Al4Fe4Ge (#83)
functional: r2SCAN
mass per unit volume: 5.57 g/cm^3
energy above the convex hull of competing phases: 112 meV atom⁻¹
cohesive energy: 4.21 eV atom⁻¹
DOS at EF: 0.60 per eV per atom

Cu2HfNb (#5)
functional: r2SCAN
net magnetic moment μ: 0.00 μB/atom

FeGeHO4 (#9)
functional: r2SCAN
E_f: -1.55 eV atom⁻¹

As16O41 (C2), start: HSE06
functional: G0W0 from HSE06
smallest direct quasiparticle gap from G0W0 on top of HSE06: 4.59 eV
difference between the lowest direct and fundamental band gaps (E_dir − Eg) from G₀W₀ on top of HSE06: 0.03 eV

Fe2S4Zn (#82)
functional: r2SCAN
mass per unit volume: 3.51 g/cm^3
cohesive energy: 3.85 eV atom⁻¹

Ba2NiO6Th (#225)
functional: HSE06
calculated minimum direct band gap: 2.82 eV

Ba2Sm2ZnNiMnFeO10 (P-4m2)
functional: a study of an altermagnet's splitting in HSE06 (with r²SCAN's k-mesh correction)
remark: from a coarse k-mesh
average altermagnetic spin splitting (HSE06): 0.062 eV

Ga2Mn2Zr (#139)
functional: r2SCAN
E_f: -0.34 eV atom⁻¹

AgBI4 (#82)
functional: r2SCAN
E_f: -0.16 eV atom⁻¹

IrO12Sc2Ti3 (#13)
functional: r²SCAN+U
mean atomic volume: 10.9 Å³/atom

GaLiMn2 (#123)
functional: r2SCAN
calculated VBM–CBM gap: 0.00 eV

CoN4Sc2V (#2)
functional: r2SCAN
remark: the magnetic order is undecided
highest magnetic moment on any atom: 1.96 μB
μ0M: 0.15 T
absolute value of the spin polarization at EF: 7 %
energy change from FM to the most stable non-FM ordering: -2 meV per magnetic atom

FeMnRu4Ti2 (#123)
functional: r2SCAN
compression modulus: 221 GPa

CoSn (R-3m)
functional: r2SCAN
rigidity modulus: 25 GPa
modulus of elasticity: 67 GPa

perovskite DyO3V
functional: r²SCAN+U
compression modulus: 205 GPa

CaCoCrSe6V (#8)
functional: r2SCAN
remark: the magnetic order is undecided
highest magnetic moment on any atom: 2.99 μB
μ0M: 0.24 T
absolute value of the spin polarization at EF: 81 %
energy change from FM to the most stable non-FM ordering: 0.0 meV per magnetic atom

SrAlO2F (Pna21)
functional: r2SCAN
mean atomic volume: 13.7 Å³/atom

F6S2Sb (#5)
functional: r²SCAN+rVV10
mean atomic volume: 15.5 Å³/atom

NiO6SbSc2 (#146)
functional: r²SCAN+U+rVV10
net magnetic moment μ: 0.00 μB/atom

AuVSe2 (P21/m)
functional: r²SCAN+rVV10
mass per unit volume: 7.87 g/cm^3
cohesive energy: 4.12 eV atom⁻¹
DOS at EF: 0.136 per eV per atom

VPdSi (Pnma), (100) surface
functional: r2SCAN
specific surface energy: 2.10 J m⁻²

MgO4Ti2 (#88)
functional: r²SCAN+U
compression modulus: 163 GPa

Ir2Sn5Zn3 (#164)
functional: r2SCAN
mean atomic volume: 22.4 Å³/atom

AsCuLiO4 (#84)
functional: r²SCAN+U
highest magnetic moment on any atom: 0.70 μB
μ0M: 0.13 T
energy change from FM to the most stable non-FM ordering: 1.1 meV per magnetic atom